We ran r²SCAN on In_Hf in m-hafnia (net magnetization 1 μB (q = 0), 0 μB (q = -1)) (remark: the same atoms are lower as another defect; depends on the cell's size; such energies were too low in their lab check) and found that its vertical emission energy for radiative electron capture at charge state 0 is 4.17 eV.